compound, space group, system, method, remark, calculated electronic band gap [eV], experiment
orthorhombic CrNb2CN2, Immm, -1.5% biaxial strain in the (010) plane, HSE06, -, 0.00, -
tetragonal Sn2GeSi, P-4m2, at 4 GPa, PBEsol, doubtful: the gap is so narrow that the bands may be crossed or inverted, 0.11, -
cubic Ba2ZrPbO6 (barium zirconium lead oxide), Fm-3m, -0.5% uniaxial strain along [111], HSE06, -, 3.87, -
monoclinic Bi3SbO2Te4, Cm, -, r2SCAN, -, 0.85, -
orthorhombic Sc3GeTe2, Immm, -, HSE06, -, 0.00, -
orthorhombic NiSn intermetallic, Pmmn, -, AM05, -, 0.00, -
tetragonal tetrabromosilane, I-42m, at 4 GPa, GW (G₀W₀@PBEsol), -, 6.07, -
monoclinic AgGaSeTe, Cc, at 6 GPa, WC, -, 0.49, -
chalcopyrite lithium indium telluride, -, +0.8% biaxial strain in the (110) plane, HSE06, -, 2.24, "unstrained LiInTe2 (tetragonal, I-42d): band gap = 1.5 eV (direct)"
h-boron nitride, P6_3/mmc, -, r²SCAN0, -, 6.63, band gap = 5.9 eV (hexagonal)
tetragonal Cs3RbTe2 (cesium rubidium telluride), P-4m2, +1.5% biaxial strain in the (001) plane, r²SCAN+D3(BJ), -, 2.15, -
cubic Sc3AlN4 (scandium aluminum nitride), Pm-3m, +4.5% biaxial strain in the (001) plane, WC, -, 0.22, -